Calculated properties

## UO2(OH)2 [Cmce], electrons
HSE06 + spin-orbit coupling results
remark: The electrons are so heavy that they may hop rather than move in bands, which the calculation assumes
thermoelectric power at 900 K and a carrier density of 1e+18 cm⁻³: -831 μV K⁻¹
thermoelectric power at 900 K and a carrier density of 1e+19 cm⁻³: -633 μV K⁻¹
thermoelectric power at 900 K and a carrier density of 1e+20 cm⁻³: -435 μV K⁻¹
thermoelectric power at 900 K and a carrier density of 1e+21 cm⁻³: -237 μV K⁻¹

## SnAgEr [No. 186], hole transport
r2SCAN + spin-orbit coupling results
remark: The undoped crystal's own electrons and holes change the coefficient by 10 μV/K or more up to 10²⁰ per cm³ at 300 K, up to 10²⁰ at 600 K and up to 10²¹ at 900 K, and the second set's often at heavier doping and lower temperature too. Those values, of which some even have their sign reversed, hang on the overlap, and on giving electrons and holes the same relaxation time. r2SCAN can close a real gap. In the DFT code and without spin-orbit coupling, HSE06 gives these bands no gap
thermoelectric power at 900 K and a carrier density of 1e+18 cm⁻³: -31 μV K⁻¹
thermoelectric power at 900 K and a carrier density of 1e+19 cm⁻³: -31 μV K⁻¹
thermoelectric power at 900 K and a carrier density of 1e+20 cm⁻³: -29 μV K⁻¹
thermoelectric power at 900 K and a carrier density of 1e+21 cm⁻³: 14 μV K⁻¹

## SrAg6F8 [R-3], electrons
r2SCAN + spin-orbit coupling results
remark: The undoped crystal's own electrons and holes change the coefficient by 10 μV/K or more up to 10¹⁸ per cm³ at 900 K, and the second set's often at heavier doping and lower temperature too. Those values hang on the gap, and on giving electrons and holes the same relaxation time. r2SCAN usually makes a gap too narrow. HSE06 gives these bands a gap of 2.39 eV
thermoelectric power at 900 K and a carrier density of 1e+18 cm⁻³: -557 μV K⁻¹
thermoelectric power at 900 K and a carrier density of 1e+19 cm⁻³: -380 μV K⁻¹
thermoelectric power at 900 K and a carrier density of 1e+20 cm⁻³: -192 μV K⁻¹
thermoelectric power at 900 K and a carrier density of 1e+21 cm⁻³: -59 μV K⁻¹

## Pb(OH)I [Pnma], electrons
HSE06 + spin-orbit coupling results
thermoelectric power at 900 K and a carrier density of 1e+18 cm⁻³: -723 μV K⁻¹
thermoelectric power at 900 K and a carrier density of 1e+19 cm⁻³: -525 μV K⁻¹
thermoelectric power at 900 K and a carrier density of 1e+20 cm⁻³: -328 μV K⁻¹
thermoelectric power at 900 K and a carrier density of 1e+21 cm⁻³: -137 μV K⁻¹

## Ti2HfO6 [No. 12], n-type carriers
HSE06 + spin-orbit coupling results
thermoelectric power at 900 K and a carrier density of 1e+18 cm⁻³: -750 μV K⁻¹
thermoelectric power at 900 K and a carrier density of 1e+19 cm⁻³: -552 μV K⁻¹
thermoelectric power at 900 K and a carrier density of 1e+20 cm⁻³: -356 μV K⁻¹
thermoelectric power at 900 K and a carrier density of 1e+21 cm⁻³: -174 μV K⁻¹

## CdCu2GeTe3S [No. 8], hole transport
HSE06 + spin-orbit coupling results
thermoelectric power at 900 K and a carrier density of 1e+18 cm⁻³: 263 μV K⁻¹
thermoelectric power at 900 K and a carrier density of 1e+19 cm⁻³: 402 μV K⁻¹
thermoelectric power at 900 K and a carrier density of 1e+20 cm⁻³: 233 μV K⁻¹
thermoelectric power at 900 K and a carrier density of 1e+21 cm⁻³: 111 μV K⁻¹

## BaGa2O4 [Ama2], electrons
HSE06 + spin-orbit coupling results
thermoelectric power at 900 K and a carrier density of 1e+18 cm⁻³: -516 μV K⁻¹
thermoelectric power at 900 K and a carrier density of 1e+19 cm⁻³: -319 μV K⁻¹
thermoelectric power at 900 K and a carrier density of 1e+20 cm⁻³: -141 μV K⁻¹

## In2CdGeN4 [No. 121], hole transport
HSE06 + spin-orbit coupling results
thermoelectric power at 900 K and a carrier density of 1e+18 cm⁻³: 786 μV K⁻¹
thermoelectric power at 900 K and a carrier density of 1e+19 cm⁻³: 616 μV K⁻¹
thermoelectric power at 900 K and a carrier density of 1e+20 cm⁻³: 419 μV K⁻¹
thermoelectric power at 900 K and a carrier density of 1e+21 cm⁻³: 226 μV K⁻¹

## ScAuCaSe3 [No. 11], hole transport
HSE06 + spin-orbit coupling results
thermoelectric power at 900 K and a carrier density of 1e+18 cm⁻³: 7 μV K⁻¹
thermoelectric power at 900 K and a carrier density of 1e+19 cm⁻³: 74 μV K⁻¹
thermoelectric power at 900 K and a carrier density of 1e+20 cm⁻³: 157 μV K⁻¹
thermoelectric power at 900 K and a carrier density of 1e+21 cm⁻³: 18 μV K⁻¹

## ZnScF5 [C2/c], electrons
r2SCAN + spin-orbit coupling results
thermoelectric power at 900 K and a carrier density of 1e+18 cm⁻³: -683 μV K⁻¹
thermoelectric power at 900 K and a carrier density of 1e+19 cm⁻³: -485 μV K⁻¹
thermoelectric power at 900 K and a carrier density of 1e+20 cm⁻³: -294 μV K⁻¹
thermoelectric power at 900 K and a carrier density of 1e+21 cm⁻³: -140 μV K⁻¹

## Ti3Ba2O8 [No. 12], hole transport
HSE06 + spin-orbit coupling results
thermoelectric power at 900 K and a carrier density of 1e+18 cm⁻³: 828 μV K⁻¹
thermoelectric power at 900 K and a carrier density of 1e+19 cm⁻³: 629 μV K⁻¹
thermoelectric power at 900 K and a carrier density of 1e+20 cm⁻³: 431 μV K⁻¹
thermoelectric power at 900 K and a carrier density of 1e+21 cm⁻³: 238 μV K⁻¹

## rubidium tetrafluoroaurate (RbAuF4) [No. 140], hole transport
r2SCAN + spin-orbit coupling results
remark: The holes are so heavy that they may hop rather than move in bands, which the calculation assumes
thermoelectric power at 900 K and a carrier density of 1e+18 cm⁻³: 840 μV K⁻¹
thermoelectric power at 900 K and a carrier density of 1e+19 cm⁻³: 641 μV K⁻¹
thermoelectric power at 900 K and a carrier density of 1e+20 cm⁻³: 442 μV K⁻¹
thermoelectric power at 900 K and a carrier density of 1e+21 cm⁻³: 240 μV K⁻¹

## Cd2CaP2 [No. 164], n-type carriers
HSE06 + spin-orbit coupling results
thermoelectric power at 900 K and a carrier density of 1e+18 cm⁻³: -517 μV K⁻¹
thermoelectric power at 900 K and a carrier density of 1e+19 cm⁻³: -337 μV K⁻¹
thermoelectric power at 900 K and a carrier density of 1e+20 cm⁻³: -222 μV K⁻¹
thermoelectric power at 900 K and a carrier density of 1e+21 cm⁻³: -118 μV K⁻¹

## ordered CuIn0.5Al0.5S2 [No. 82], hole transport
r2SCAN + spin-orbit coupling results
remark: The undoped crystal's own electrons and holes change the coefficient by 10 μV/K or more up to 10¹⁸ per cm³ at 900 K, and the second set's often at heavier doping and lower temperature too. Those values hang on the gap, and on giving electrons and holes the same relaxation time. r2SCAN usually makes a gap too narrow. HSE06 gives these bands a gap of 2.06 eV
thermoelectric power at 900 K and a carrier density of 1e+18 cm⁻³: 742 μV K⁻¹
thermoelectric power at 900 K and a carrier density of 1e+19 cm⁻³: 610 μV K⁻¹
thermoelectric power at 900 K and a carrier density of 1e+20 cm⁻³: 413 μV K⁻¹
thermoelectric power at 900 K and a carrier density of 1e+21 cm⁻³: 220 μV K⁻¹

## InPd2Zr2Sb [No. 122], hole transport
r2SCAN + spin-orbit coupling results
remark: The undoped crystal's own electrons and holes change the coefficient by 10 μV/K or more up to 10¹⁹ per cm³ at 600 K and up to 10²⁰ at 900 K, and the second set's often at heavier doping and lower temperature too. Those values, of which some even have their sign reversed, hang on the gap, and on giving electrons and holes the same relaxation time. HSE06 gives these bands a gap of 0.63 eV
thermoelectric power at 900 K and a carrier density of 1e+18 cm⁻³: -145 μV K⁻¹
thermoelectric power at 900 K and a carrier density of 1e+19 cm⁻³: -14 μV K⁻¹
thermoelectric power at 900 K and a carrier density of 1e+20 cm⁻³: 329 μV K⁻¹
thermoelectric power at 900 K and a carrier density of 1e+21 cm⁻³: 178 μV K⁻¹

## Sn2TlBr5 [No. 140], n-type carriers
HSE06 + spin-orbit coupling results
thermoelectric power at 900 K and a carrier density of 1e+18 cm⁻³: -638 μV K⁻¹
thermoelectric power at 900 K and a carrier density of 1e+19 cm⁻³: -440 μV K⁻¹
thermoelectric power at 900 K and a carrier density of 1e+20 cm⁻³: -250 μV K⁻¹
thermoelectric power at 900 K and a carrier density of 1e+21 cm⁻³: -105 μV K⁻¹

## calcium tellurate (CaTeO4) [No. 60], n-type carriers
HSE06 + spin-orbit coupling results
thermoelectric power at 900 K and a carrier density of 1e+18 cm⁻³: -564 μV K⁻¹
thermoelectric power at 900 K and a carrier density of 1e+19 cm⁻³: -367 μV K⁻¹
thermoelectric power at 900 K and a carrier density of 1e+20 cm⁻³: -181 μV K⁻¹
thermoelectric power at 900 K and a carrier density of 1e+21 cm⁻³: -52 μV K⁻¹

## antimony tetroxide (SbO2) [No. 33], hole transport
r2SCAN + spin-orbit coupling results
thermoelectric power at 900 K and a carrier density of 1e+18 cm⁻³: 785 μV K⁻¹
thermoelectric power at 900 K and a carrier density of 1e+19 cm⁻³: 586 μV K⁻¹
thermoelectric power at 900 K and a carrier density of 1e+20 cm⁻³: 388 μV K⁻¹
thermoelectric power at 900 K and a carrier density of 1e+21 cm⁻³: 193 μV K⁻¹

## PdTmAs [No. 62], hole transport
HSE06 results
thermoelectric power at 900 K and a carrier density of 1e+18 cm⁻³: -14 μV K⁻¹
thermoelectric power at 900 K and a carrier density of 1e+19 cm⁻³: -3 μV K⁻¹
thermoelectric power at 900 K and a carrier density of 1e+20 cm⁻³: 58 μV K⁻¹

## Ga2Mg2S5 [No. 164], n-type carriers
HSE06 + spin-orbit coupling results
thermoelectric power at 900 K and a carrier density of 1e+18 cm⁻³: -477 μV K⁻¹
thermoelectric power at 900 K and a carrier density of 1e+19 cm⁻³: -285 μV K⁻¹
thermoelectric power at 900 K and a carrier density of 1e+20 cm⁻³: -137 μV K⁻¹

## Cu2SiSe3 [Cmc21], holes
r2SCAN + spin-orbit coupling results
remark: The undoped crystal's own electrons and holes change the coefficient by 10 μV/K or more up to 10¹⁸ per cm³ at 900 K, and the second set's often at heavier doping and lower temperature too. Those values hang on the gap, and on giving electrons and holes the same relaxation time. r2SCAN usually makes a gap too narrow. HSE06 gives these bands a gap of 1.68 eV
thermoelectric power at 900 K and a carrier density of 1e+18 cm⁻³: 342 μV K⁻¹
thermoelectric power at 900 K and a carrier density of 1e+19 cm⁻³: 532 μV K⁻¹
thermoelectric power at 900 K and a carrier density of 1e+20 cm⁻³: 344 μV K⁻¹
thermoelectric power at 900 K and a carrier density of 1e+21 cm⁻³: 167 μV K⁻¹

## CdGa2SnAs4 [I-42m], holes
HSE06 + spin-orbit coupling results
thermoelectric power at 900 K and a carrier density of 1e+18 cm⁻³: 312 μV K⁻¹
thermoelectric power at 900 K and a carrier density of 1e+19 cm⁻³: 417 μV K⁻¹
thermoelectric power at 900 K and a carrier density of 1e+20 cm⁻³: 240 μV K⁻¹
thermoelectric power at 900 K and a carrier density of 1e+21 cm⁻³: 106 μV K⁻¹

## YScO2S [P4mm], electrons
HSE06 + spin-orbit coupling results
thermoelectric power at 900 K and a carrier density of 1e+18 cm⁻³: -702 μV K⁻¹
thermoelectric power at 900 K and a carrier density of 1e+19 cm⁻³: -504 μV K⁻¹
thermoelectric power at 900 K and a carrier density of 1e+20 cm⁻³: -311 μV K⁻¹
thermoelectric power at 900 K and a carrier density of 1e+21 cm⁻³: -150 μV K⁻¹

## LiK2BO3 [No. 5], n-type carriers
HSE06 + spin-orbit coupling results
thermoelectric power at 900 K and a carrier density of 1e+18 cm⁻³: -556 μV K⁻¹
thermoelectric power at 900 K and a carrier density of 1e+19 cm⁻³: -359 μV K⁻¹
thermoelectric power at 900 K and a carrier density of 1e+20 cm⁻³: -174 μV K⁻¹